TiGeO₄ (space group No. 119); LDA+U (remark: doubtful: it includes the strain energy of another functional's geometry); excess enthalpy over a mechanical mixture of I41/amd TiO₂ and I41/amd GeO₂: 20.95 meV/atom